{"compound": "CdNa2SiSe2S2", "space_group": "C2", "method": "GGA-PBEsol", "volume [A^3/atom]": 22}
{"compound": "In2CuAu8", "space_group": "Immm", "method": "GGA-PBEsol", "volume [A^3/atom]": 18}
{"compound": "Y8C3N", "space_group": "R-3m", "method": "PET-MAD-S 1.6 (machine-learned potential)", "volume [A^3/atom]": 23}
{"compound": "PbSn5Se8", "space_group": "C2/m", "method": "rVV10", "volume [A^3/atom]": 28}
{"compound": "MgCd2S3", "space_group": "Cc", "method": "HSE", "volume [A^3/atom]": 25}
{"compound": "Ta6C5", "space_group": "C2/m", "method": "PET-MAD-S 1.6 (machine-learned potential)", "volume [A^3/atom]": 12}
{"compound": "YPd2Sb", "space_group": "P63/mmc", "method": "SevenNet-0 (machine-learned potential)", "volume [A^3/atom]": 21}
{"compound": "Zn3Se2Te", "space_group": "Cc", "method": "GGA-PBEsol", "volume [A^3/atom]": 24}
{"compound": "Pd4V3Ta", "space_group": "I4mm", "method": "r²SCAN", "volume [A^3/atom]": 15}
{"compound": "Pt12Sn3Pb", "space_group": "Im-3m", "method": "r²SCAN", "volume [A^3/atom]": 17}
{"compound": "HgP2", "space_group": "Pna21", "method": "SevenNet-l3i5 (machine-learned potential)", "volume [A^3/atom]": 24}
{"compound": "W3Mg4TeO16", "space_group": "C2", "method": "HSE", "volume [A^3/atom]": 11}
{"compound": "InLaCa2Se2S2", "space_group": "P2/m", "method": "GGA-PBEsol", "volume [A^3/atom]": 26}
{"compound": "SnCdAg2S3Se", "space_group": "Cm", "method": "GGA-PBEsol", "volume [A^3/atom]": 25}
{"compound": "Sc3GaN4", "space_group": "C2/m", "method": "HSE", "volume [A^3/atom]": 11}
{"compound": "BaO", "space_group": "P63/mmc", "method": "SevenNet-l3i5 (machine-learned potential)", "volume [A^3/atom]": 26}